Q: What does the study of doping limits (r²SCAN+rVV10, against HSE06's band edges) give for Ca3Cu2Sn2P4 (calcium copper tin phosphide) (P-3m1, #164)?
A: The upper limit of the Fermi level under n-type doping, measured down from the CBM is 0.01 eV and the p-type Fermi-level pinning energy above the valence-band maximum is -1.04 eV.